{"compound": "bare Ni(111)", "system": "ordered monolayer of the thiol C12H26S (R-SH → RS* + ½ H2, R = dodecyl), 4.81 molecules per nm², 1 per cell", "method": "rev-vdW-DF2", "remark": "this kind of calculation missed its lab check", "coating thickness t (highest atom of the surface before coating to highest atom of the monolayer, H ignored) [angstrom]": 14.9}